(112̄0)-oriented HfTaVC₂ surface in #160, slab thickness = 9.3 Å by vdW-DF3-opt1 (remark: doubtful: it includes the strain energy of another functional's geometry) => surface energy 3.4 J/m²
(100)-oriented HfNb₂Si₂ surface in #127, slab thickness = 3.4 Å by r²SCAN+SOC => surface energy 2.8 J/m²
Ti₈C₅ in #166 by mTASK => density of states within about 0.4 eV of the Fermi level 0.422 states/eV per atom
LiCeCu2P2 in P-3m1, (11-20) surface, 4.0 Å film by MACE-MPA-0 (machine-learned potential) => surface energy 0.9 J/m²